Q: What does r2SCAN meta-GGA give for Zn2Pd2Ti3 in R-3m?
A: The first-neighbor distance r(Ti–Ti) is 2.54 angstrom and the dNN(Pd–Zn) is 2.63 angstrom.

Q: What does r2SCAN meta-GGA give for AlNb4C2S in P-6m2?
A: The dNN(Nb–C) is 2.18 angstrom, the dNN(Nb–S) is 2.59 angstrom and the dNN(Nb–Al) is 2.89 angstrom.

Q: What does r2SCAN+rVV10 give for AlAuTe2 in P4_2/m?
A: The dNN(Au–Te) is 2.59 angstrom and the dNN(Al–Te) is 2.66 angstrom.

Q: What does r2SCAN+rVV10 give for C13H16N4O3 in P-1?
A: The dNN(H–N) is 1.01 angstrom, the dNN(C–H) is 1.09 angstrom, the dNN(C–N) is 1.16 angstrom, the dNN(C–O) is 1.21 angstrom and the first-neighbor distance r(C–C) is 1.38 angstrom.

Task: estimate the r2SCAN+U result for Cr2P3O10 in P2_1/m.
Answer: dNN(P–O) 1.49 angstrom and dNN(Cr–O) 1.94 angstrom

Q: What does r2SCAN+rVV10 give for TbNpPo4 in Imm2?
A: The first-neighbor distance r(Po–Po) is 3.14 angstrom, the dNN(Tb–Po) is 3.14 angstrom and the dNN(Np–Po) is 3.18 angstrom.

Q: What does r2SCAN+U give for NiBa3Ge2O8 in P-3m1?
A: The dNN(Ge–O) is 1.72 angstrom, the dNN(Ni–O) is 2.12 angstrom and the dNN(Ba–O) is 2.48 angstrom.

Q: What does r2SCAN meta-GGA give for Nb2Co2Pt in P4/mbm?
A: The dNN(Nb–Co) is 2.44 angstrom and the dNN(Co–Pt) is 2.70 angstrom.

Task: estimate the r2SCAN meta-GGA result for Co5Se8 in F-43m.
Answer: dNN(Co–Se) 2.31 angstrom

Task: estimate the r2SCAN meta-GGA result for Cu3Pt2Pd2 in C2/m.
Answer: dNN(Pt–Cu) 2.56 angstrom and dNN(Pd–Cu) 2.63 angstrom

Q: What does r2SCAN meta-GGA give for Rb2BrF6 in C2/m?
A: The dNN(Br–F) is 1.89 angstrom and the dNN(Rb–F) is 2.81 angstrom.

Q: What does r2SCAN+rVV10 give for C16H6CuN8 in P-1?
A: The dNN(C–H) is 1.09 angstrom, the dNN(C–N) is 1.15 angstrom, the first-neighbor distance r(C–C) is 1.38 angstrom and the dNN(Cu–N) is 1.92 angstrom.

Task: estimate the r2SCAN meta-GGA result for SnAu14Cr in Amm2.
Answer: first-neighbor distance r(Au–Au) 2.89 angstrom, dNN(Cr–Au) 2.90 angstrom and dNN(Au–Sn) 2.91 angstrom

Q: What does r2SCAN meta-GGA give for InIrSc in P-62m?
A: The dNN(Ir–In) is 2.71 angstrom and the dNN(Sc–Ir) is 2.88 angstrom.

Task: estimate the r2SCAN meta-GGA result for Ga2Ir2AcLi in P-3m1.
Answer: dNN(Ir–Ga) 2.50 angstrom, dNN(Li–Ga) 2.73 angstrom and dNN(Ac–Ir) 3.27 angstrom

Task: estimate the r2SCAN meta-GGA result for Mg2ScO6P in C2/c.
Answer: dNN(P–O) 1.53 angstrom, dNN(Mg–O) 2.00 angstrom and dNN(Sc–O) 2.03 angstrom